Simulation summary

KAgSnF6 (P312) was studied in BLYP, where its formation energy equals -2.39 eV per atom.
Within RPA@r²SCAN, MgPtIn (F-43m, no. 216) is found to have a formation energy of -0.61 eV per atom.
In4NAs2P (R3m) was studied in DFT-LDA, where its formation energy equals -0.05 eV per atom.
Within r²SCAN+SOC, Sc₄Ga₃N₇ (R3m, no. 160) (remark: doubtful: it includes the strain energy of another functional's geometry) is found to have a formation energy of -1.30 eV per atom.